DFT results

1. Ti₃SbH (Pm3̄m, No. 221): DFT-PBEsol rigidity modulus 58 GPa, Young's modulus (Y) 152 GPa
2. BaTi(AsO₄)₂ (C2/m, No. 12): r2SCAN+rVV10 rigidity modulus 42 GPa, Young's modulus (Y) 103 GPa
3. La2NiTiO6 (P21/c): r2SCAN+U rigidity modulus 82 GPa, Young's modulus (Y) 211 GPa
4. In₄AsTe₃ (I4/mmm, No. 139): r2SCAN+rVV10 rigidity modulus 24 GPa, Young's modulus (Y) 62 GPa
5. NaLuTi2O6 (Pmn21): DFT-r2SCAN rigidity modulus 88 GPa, Young's modulus (Y) 227 GPa
6. iridium germanide Ir₅Ge₇ (I4mm, No. 107): DFT-r2SCAN rigidity modulus 67 GPa, Young's modulus (Y) 179 GPa
7. intermetallic W₁₁Cr₅ (Pm, No. 6): DFT-r2SCAN rigidity modulus 136 GPa, Young's modulus (Y) 346 GPa
8. W23Rh48Ge (Pm): DFT-r2SCAN rigidity modulus 142 GPa, Young's modulus (Y) 370 GPa